Calculated properties

[DFT-r2SCAN] NiSO4 (nickel sulfate) (Cmcm, no. 63): mass per unit volume = 4.03 g/cm3, energy above the convex hull of competing phases = -97 meV atom⁻¹, atomisation energy per atom = 4.57 eV per atom [measured: density 4.01 g/cm³ (orthorhombic (I), X-ray density, X-ray diffraction)]
[r2SCAN+rVV10] WOBr3 (tungsten oxytribromide) (P4_2/mnm, no. 136): mass per unit volume = 5.94 g/cm3, energy above the convex hull of competing phases = -24 meV atom⁻¹, atomisation energy per atom = 4.23 eV per atom [measured: WOBr3 (phase not stated): density 5.87 g/cm³]